Q: What does Boltzmann equation in r2SCAN give for the indium tin telluride In2SnTe [I-42d]?
A: The wave-like tunneling fraction of the lattice thermal conductivity at 300 K from the Boltzmann transport equation with r2SCAN is 2.16 % and the average relative linewidth ⟨Γ/ω⟩ at 300 K from the r2SCAN phonon Boltzmann equation is 1.88 %.

Q: What does Boltzmann equation in r2SCAN+rVV10 give for LiNO3 (lithium nitrate) [R-3c]?
A: The wave-like tunneling fraction of the lattice thermal conductivity at 300 K from the Boltzmann transport equation with r2SCAN is 9.33 %, the ratio of largest to smallest principal lattice thermal conductivity at 300 K from the phonon Boltzmann equation at the r²SCAN level is 1.08, the lattice thermal conductivity along the least conductive direction at 300 K (BTE, r2SCAN) is 3.49 W m-1 K-1, the average relative linewidth ⟨Γ/ω⟩ at 300 K from the r2SCAN phonon Boltzmann equation is 4.24 % and the directionally averaged lattice thermal conductivity κL at 300 K from the r2SCAN phonon BTE is 3.58 W m-1 K-1.
As measured, it has a thermal conductivity of 1.35 W/(m K).

Task: estimate the Boltzmann equation in r2SCAN result for AlYTeO6 [P-31c].
Answer: wave-like tunneling fraction of the lattice thermal conductivity at 300 K from the Boltzmann transport equation with r2SCAN 2.76 %, ratio of largest to smallest principal lattice thermal conductivity at 300 K from the phonon Boltzmann equation at the r²SCAN level 1.28, lattice thermal conductivity along the least conductive direction at 300 K (BTE, r2SCAN) 9.87 W m-1 K-1, average relative linewidth ⟨Γ/ω⟩ at 300 K from the r2SCAN phonon Boltzmann equation 0.90 % and avg. lattice thermal conductivity (LTC) at 300 K with the r2SCAN meta-GGA 11.68 W m-1 K-1

Task: estimate the Boltzmann equation in r2SCAN result for MgZn2S3 [Cmc21].
Answer: wave-like tunneling fraction of the lattice thermal conductivity at 300 K from the Boltzmann transport equation with r2SCAN 0.90 %, ratio of largest to smallest principal lattice thermal conductivity at 300 K from the phonon Boltzmann equation at the r²SCAN level 1.16, lattice thermal conductivity along the least conductive direction at 300 K (BTE, r2SCAN) 14.48 W m-1 K-1, average relative linewidth ⟨Γ/ω⟩ at 300 K from the r2SCAN phonon Boltzmann equation 1.33 % and avg. lattice thermal conductivity (LTC) at 300 K with the r2SCAN meta-GGA 15.6 W m-1 K-1

Task: estimate the Boltzmann equation in r2SCAN result for the rubidium yttrium oxide RbYO2 [R-3m].
Answer: wave-like tunneling fraction of the lattice thermal conductivity at 300 K from the Boltzmann transport equation with r2SCAN 1.65 %, ratio of largest to smallest principal lattice thermal conductivity at 300 K from the phonon Boltzmann equation at the r²SCAN level 1.91, lattice thermal conductivity along the least conductive direction at 300 K (BTE, r2SCAN) 4.78 W m-1 K-1, average relative linewidth ⟨Γ/ω⟩ at 300 K from the r2SCAN phonon Boltzmann equation 1.71 % and avg. lattice thermal conductivity (LTC) at 300 K with the r2SCAN meta-GGA 7.7 W m-1 K-1

Q: What does Boltzmann equation in r2SCAN give for zinc-blende beryllium polonide [F-43m]?
A: The wave-like tunneling fraction of the lattice thermal conductivity at 300 K from the Boltzmann transport equation with r2SCAN is 0.26 %, the ratio of largest to smallest principal lattice thermal conductivity at 300 K from the phonon Boltzmann equation at the r²SCAN level is 1.00, the lattice thermal conductivity along the least conductive direction at 300 K (BTE, r2SCAN) is 48.78 W m-1 K-1, the average relative linewidth ⟨Γ/ω⟩ at 300 K from the r2SCAN phonon Boltzmann equation is 0.62 % and the avg. lattice thermal conductivity (LTC) at 300 K with the r2SCAN meta-GGA is 48.8 W m-1 K-1.

Q: What does Boltzmann equation in r2SCAN+rVV10 give for the lithium vanadium chloride LiVCl4 [C2/m]?
A: The wave-like tunneling fraction of the lattice thermal conductivity at 300 K from the Boltzmann transport equation with r2SCAN is 6.89 % and the average relative linewidth ⟨Γ/ω⟩ at 300 K from the r2SCAN phonon Boltzmann equation is 5.29 %.

Task: estimate the Boltzmann equation in r2SCAN result for the cesium zinc gold selenide CsZnAuSe2 [Cmme].
Answer: wave-like tunneling fraction of the lattice thermal conductivity at 300 K from the Boltzmann transport equation with r2SCAN 9.73 %, ratio of largest to smallest principal lattice thermal conductivity at 300 K from the phonon Boltzmann equation at the r²SCAN level 2.61, lattice thermal conductivity along the least conductive direction at 300 K (BTE, r2SCAN) 0.35 W m-1 K-1, average relative linewidth ⟨Γ/ω⟩ at 300 K from the r2SCAN phonon Boltzmann equation 3.05 % and directionally averaged lattice thermal conductivity κL at 300 K from the r2SCAN phonon BTE 0.72 W m-1 K-1

Q: What does Boltzmann equation in r2SCAN+D4 give for GeSe (germanium selenide) [Cmcm]?
A: The wave-like tunneling fraction of the lattice thermal conductivity at 300 K from the Boltzmann transport equation with r2SCAN is 1.26 % and the average relative linewidth ⟨Γ/ω⟩ at 300 K from the r2SCAN phonon Boltzmann equation is 1.66 %.

Task: estimate the Boltzmann equation in r2SCAN result for Na3GeTaSi3O12 [Cc].
Answer: wave-like tunneling fraction of the lattice thermal conductivity at 300 K from the Boltzmann transport equation with r2SCAN 57.00 %, ratio of largest to smallest principal lattice thermal conductivity at 300 K from the phonon Boltzmann equation at the r²SCAN level 1.25, lattice thermal conductivity along the least conductive direction at 300 K (BTE, r2SCAN) 1.13 W m-1 K-1, average relative linewidth ⟨Γ/ω⟩ at 300 K from the r2SCAN phonon Boltzmann equation 4.90 % and avg. lattice thermal conductivity (LTC) at 300 K with the r2SCAN meta-GGA 1.26 W m-1 K-1

Q: What does Boltzmann equation in r2SCAN give for spinel CrLiGeO4 [Imma]?
A: The wave-like tunneling fraction of the lattice thermal conductivity at 300 K from the Boltzmann transport equation with r2SCAN is 1.00 % and the average relative linewidth ⟨Γ/ω⟩ at 300 K from the r2SCAN phonon Boltzmann equation is 0.80 %.

Q: What does Boltzmann equation in r2SCAN give for CdMg2Se2S [Cmc21]?
A: The wave-like tunneling fraction of the lattice thermal conductivity at 300 K from the Boltzmann transport equation with r2SCAN is 1.40 %, the ratio of the largest to the smallest principal lattice thermal conductivity at 300 K calculated with r2SCAN is 1.2, the lattice thermal conductivity along the least conductive direction at 300 K (r2SCAN) is 6.07 W m-1 K-1, the mode-averaged phonon linewidth normalized by frequency at 300 K with the r2SCAN meta-GGA is 1.2 % and the directionally averaged lattice thermal conductivity κL at 300 K from the r2SCAN phonon BTE is 6.48 W m-1 K-1.

Q: What does Boltzmann equation in r2SCAN give for B6As [R-3m]?
A: The wave-like tunneling fraction of the lattice thermal conductivity at 300 K from the Boltzmann transport equation with r2SCAN is 0.14 %, the ratio of largest to smallest principal lattice thermal conductivity at 300 K from the phonon Boltzmann equation at the r²SCAN level is 1.21, the lattice thermal conductivity along the least conductive direction at 300 K (BTE, r2SCAN) is 121.77 W m-1 K-1, the average relative linewidth ⟨Γ/ω⟩ at 300 K from the r2SCAN phonon Boltzmann equation is 0.18 % and the avg. lattice thermal conductivity (LTC) at 300 K with the r2SCAN meta-GGA is 139.2 W m-1 K-1.
Experimentally, it has a thermal conductivity of 1.2 W/(cm K) (boron carbide type, rhombohedral, 300 K, crystal orientation not reported).

Task: estimate the Boltzmann equation in r2SCAN+rVV10 result for Ga4GeSb2Se [I-42m].
Answer: wave-like tunneling fraction of the lattice thermal conductivity at 300 K from the Boltzmann transport equation with r2SCAN 1.15 %, ratio of largest to smallest principal lattice thermal conductivity at 300 K from the phonon Boltzmann equation at the r²SCAN level 1.09, lattice thermal conductivity along the least conductive direction at 300 K (BTE, r2SCAN) 9.32 W m-1 K-1, average relative linewidth ⟨Γ/ω⟩ at 300 K from the r2SCAN phonon Boltzmann equation 0.86 % and mean phonon thermal conductivity κph at 300 K calculated using r2SCAN with van der Waals corrections 9.91 W m-1 K-1

Task: estimate the Boltzmann equation in r2SCAN result for lanthanum hafnate pyrochlore.
Answer: wave-like tunneling fraction of the lattice thermal conductivity at 300 K from the Boltzmann transport equation with r2SCAN 19.81 %, ratio of largest to smallest principal lattice thermal conductivity at 300 K from the phonon Boltzmann equation at the r²SCAN level 1.00, lattice thermal conductivity along the least conductive direction at 300 K (r2SCAN) 2.92 W m-1 K-1, average relative linewidth ⟨Γ/ω⟩ at 300 K from the r2SCAN phonon Boltzmann equation 4.09 % and directionally averaged lattice thermal conductivity κL at 300 K from the r2SCAN phonon BTE 2.92 W m-1 K-1

Task: estimate the Boltzmann equation in r2SCAN result for chalcopyrite lithium indium telluride.
Answer: wave-like tunneling fraction of the lattice thermal conductivity at 300 K from the Boltzmann transport equation with r2SCAN 1.00 %, ratio of the largest to the smallest principal lattice thermal conductivity at 300 K calculated with r2SCAN 1.37, lattice thermal conductivity along the least conductive direction at 300 K (r2SCAN) 4.63 W m-1 K-1, mode-averaged phonon linewidth normalized by frequency at 300 K with the r2SCAN meta-GGA 1.3 % and directionally averaged lattice thermal conductivity κL at 300 K from the r2SCAN phonon BTE 5.21 W m-1 K-1

Task: estimate the Boltzmann equation in r2SCAN result for wurtzite gallium phosphide [P63mc].
Answer: wave-like tunneling fraction of the lattice thermal conductivity at 300 K from the Boltzmann transport equation with r2SCAN 0.04 %, ratio of largest to smallest principal lattice thermal conductivity at 300 K from the phonon Boltzmann equation at the r²SCAN level 1.07, lattice thermal conductivity along the least conductive direction at 300 K (BTE, r2SCAN) 103.23 W m-1 K-1, average relative linewidth ⟨Γ/ω⟩ at 300 K from the r2SCAN phonon Boltzmann equation 0.58 %, directionally averaged lattice thermal conductivity κL at 300 K from the r2SCAN phonon BTE 108.38 W m-1 K-1 and r2SCAN orientationally averaged lattice thermal conductivity κ_lat for 20 nm grains at 300 K 7.74 W m-1 K-1
In the lab, GaP (zincblende, F-43m) shows a thermal conductivity of 77 W/(m K) (298 K).

Task: estimate the Boltzmann equation in r2SCAN result for Sc2GeS [R-3m].
Answer: wave-like tunneling fraction of the lattice thermal conductivity at 300 K from the Boltzmann transport equation with r2SCAN 1.06 % and mode-averaged phonon linewidth normalized by frequency at 300 K with the r2SCAN meta-GGA 0.7 %

Task: estimate the Boltzmann equation in r2SCAN result for the samarium aluminum sulfide Sm2AlS [Cmcm].
Answer: wave-like tunneling fraction of the lattice thermal conductivity at 300 K from the Boltzmann transport equation with r2SCAN 1.82 % and average relative linewidth ⟨Γ/ω⟩ at 300 K from the r2SCAN phonon Boltzmann equation 1.13 %

Task: estimate the Boltzmann equation in r2SCAN result for the copper cadmium gallium telluride CuCd2GaTe4 [I-42m].
Answer: wave-like tunneling fraction of the lattice thermal conductivity at 300 K from the Boltzmann transport equation with r2SCAN 2.25 %, ratio of largest to smallest principal lattice thermal conductivity at 300 K from the phonon Boltzmann equation at the r²SCAN level 1.09, lattice thermal conductivity along the least conductive direction at 300 K (BTE, r2SCAN) 4.11 W m-1 K-1, average relative linewidth ⟨Γ/ω⟩ at 300 K from the r2SCAN phonon Boltzmann equation 1.74 %, directionally averaged lattice thermal conductivity κL at 300 K from the r2SCAN phonon BTE 4.36 W m-1 K-1 and r2SCAN orientationally averaged lattice thermal conductivity κ_lat for 20 nm grains at 300 K 1.28 W m-1 K-1

Q: What does Boltzmann equation in r2SCAN give for FeB2 (iron diboride) [Pnma]?
A: The wave-like tunneling fraction of the lattice thermal conductivity at 300 K from the Boltzmann transport equation with r2SCAN is 0.00 %, the ratio of largest to smallest principal lattice thermal conductivity at 300 K from the phonon Boltzmann equation at the r²SCAN level is 1.13, the lattice thermal conductivity along the least conductive direction at 300 K (BTE, r2SCAN) is 50.58 W m-1 K-1, the average relative linewidth ⟨Γ/ω⟩ at 300 K from the r2SCAN phonon Boltzmann equation is 0.40 % and the avg. lattice thermal conductivity (LTC) at 300 K with the r2SCAN meta-GGA is 53.07 W m-1 K-1.

Task: estimate the Boltzmann equation in r2SCAN result for the calcium hafnium oxide Ca2HfO4 [Pbam].
Answer: wave-like tunneling fraction of the lattice thermal conductivity at 300 K from the Boltzmann transport equation with r2SCAN 4.24 %, ratio of largest to smallest principal lattice thermal conductivity at 300 K from the phonon Boltzmann equation at the r²SCAN level 2.43, lattice thermal conductivity along the least conductive direction at 300 K (BTE, r2SCAN) 6.10 W m-1 K-1, average relative linewidth ⟨Γ/ω⟩ at 300 K from the r2SCAN phonon Boltzmann equation 1.88 % and avg. lattice thermal conductivity (LTC) at 300 K with the r2SCAN meta-GGA 9.2 W m-1 K-1

Task: estimate the Boltzmann equation in r2SCAN+rVV10 result for the gallium aluminum arsenide Ga2AlAs3 [I-4m2].
Answer: wave-like tunneling fraction of the lattice thermal conductivity at 300 K from the Boltzmann transport equation with r2SCAN 0.21 %, ratio of largest to smallest principal lattice thermal conductivity at 300 K from the phonon Boltzmann equation at the r²SCAN level 1.42, lattice thermal conductivity along the least conductive direction at 300 K (BTE, r2SCAN) 27.89 W m-1 K-1, mean relative phonon linewidth at 300 K (dispersion-corrected r2SCAN) 0.4 % and directionally averaged lattice thermal conductivity κL at 300 K from the r2SCAN phonon BTE 35.78 W m-1 K-1

Q: What does Boltzmann equation in r2SCAN give for PdCuSbS3 [P212121]?
A: The wave-like tunneling fraction of the lattice thermal conductivity at 300 K from the Boltzmann transport equation with r2SCAN is 4.45 %, the ratio of largest to smallest principal lattice thermal conductivity at 300 K from the phonon Boltzmann equation at the r²SCAN level is 1.64, the lattice thermal conductivity along the least conductive direction at 300 K (BTE, r2SCAN) is 2.63 W m-1 K-1, the average relative linewidth ⟨Γ/ω⟩ at 300 K from the r2SCAN phonon Boltzmann equation is 1.54 % and the avg. lattice thermal conductivity (LTC) at 300 K with the r2SCAN meta-GGA is 3.2 W m-1 K-1.

Q: What does Boltzmann equation in r2SCAN+rVV10 give for Ba3BO3As [P63/mmc]?
A: The wave-like tunneling fraction of the lattice thermal conductivity at 300 K from the Boltzmann transport equation with r2SCAN is 6.83 %, the ratio of largest to smallest principal lattice thermal conductivity at 300 K from the phonon Boltzmann equation at the r²SCAN level is 1.37, the lattice thermal conductivity along the least conductive direction at 300 K (BTE, r2SCAN) is 1.53 W m-1 K-1, the average relative linewidth ⟨Γ/ω⟩ at 300 K from the r2SCAN phonon Boltzmann equation is 3.15 % and the directionally averaged lattice thermal conductivity κL at 300 K from the r2SCAN phonon BTE is 1.91 W m-1 K-1.

Q: What does Boltzmann equation in r2SCAN+rVV10 give for the copper zinc aluminum telluride CuZn2AlTe4 [I-42m]?
A: The wave-like tunneling fraction of the lattice thermal conductivity at 300 K from the Boltzmann transport equation with r2SCAN is 0.84 %, the ratio of largest to smallest principal lattice thermal conductivity at 300 K from the phonon Boltzmann equation at the r²SCAN level is 1.03, the lattice thermal conductivity along the least conductive direction at 300 K (BTE, r2SCAN) is 12.28 W m-1 K-1, the average relative linewidth ⟨Γ/ω⟩ at 300 K from the r2SCAN phonon Boltzmann equation is 1.00 % and the mean phonon thermal conductivity κph at 300 K calculated using r2SCAN with van der Waals corrections is 12.5 W m-1 K-1.

Q: What does Boltzmann equation in r2SCAN+rVV10 give for rhombohedral iron(III) fluoride [R-3c]?
A: The wave-like tunneling fraction of the lattice thermal conductivity at 300 K from the Boltzmann transport equation with r2SCAN is 6.00 % and the average relative linewidth ⟨Γ/ω⟩ at 300 K from the r2SCAN phonon Boltzmann equation is 2.70 %.

Task: estimate the Boltzmann equation in r2SCAN+rVV10 result for PdTeBrCl [P-1].
Answer: wave-like tunneling fraction of the lattice thermal conductivity at 300 K from the Boltzmann transport equation with r2SCAN 5.00 %, ratio of largest to smallest principal lattice thermal conductivity at 300 K from the phonon Boltzmann equation at the r²SCAN level 3.84, κ_lat along the lowest-conductivity axis (T = 300 K, r2SCAN+rVV10) 0.89 W m-1 K-1, mean relative phonon linewidth at 300 K (dispersion-corrected r2SCAN) 1.9 % and directionally averaged lattice thermal conductivity κL at 300 K from the r2SCAN phonon BTE 2.07 W m-1 K-1

Task: estimate the Boltzmann equation in r2SCAN+rVV10 result for the lithium magnesium indium telluride LiMg2InTe4 [I-42m].
Answer: wave-like tunneling fraction of the lattice thermal conductivity at 300 K from the Boltzmann transport equation with r2SCAN 1.05 %, ratio of largest to smallest principal lattice thermal conductivity at 300 K from the phonon Boltzmann equation at the r²SCAN level 1.22, lattice thermal conductivity along the least conductive direction at 300 K (BTE, r2SCAN) 5.49 W m-1 K-1, average relative linewidth ⟨Γ/ω⟩ at 300 K from the r2SCAN phonon Boltzmann equation 1.23 % and mean phonon thermal conductivity κph at 300 K calculated using r2SCAN with van der Waals corrections 5.88 W m-1 K-1

Task: estimate the Boltzmann equation in r2SCAN+rVV10 result for ScSbS3 [P21/m].
Answer: wave-like tunneling fraction of the lattice thermal conductivity at 300 K from the Boltzmann transport equation with r2SCAN 3.68 % and average relative linewidth ⟨Γ/ω⟩ at 300 K from the r2SCAN phonon Boltzmann equation 1.67 %

Task: estimate the Boltzmann equation in r2SCAN result for MnBiS2Cl [Pnma].
Answer: wave-like tunneling fraction of the lattice thermal conductivity at 300 K from the Boltzmann transport equation with r2SCAN 15.94 % and mode-averaged phonon linewidth normalized by frequency at 300 K with the r2SCAN meta-GGA 4.7 %

Task: estimate the Boltzmann equation in r2SCAN+rVV10 result for Zn5In2Te8 [I-4m2].
Answer: wave-like tunneling fraction of the lattice thermal conductivity at 300 K from the Boltzmann transport equation with r2SCAN 2.10 %, ratio of largest to smallest principal lattice thermal conductivity at 300 K from the phonon Boltzmann equation at the r²SCAN level 1.02, lattice thermal conductivity along the least conductive direction at 300 K (BTE, r2SCAN) 4.50 W m-1 K-1, average relative linewidth ⟨Γ/ω⟩ at 300 K from the r2SCAN phonon Boltzmann equation 1.30 % and directionally averaged lattice thermal conductivity κL at 300 K from the r2SCAN phonon BTE 4.56 W m-1 K-1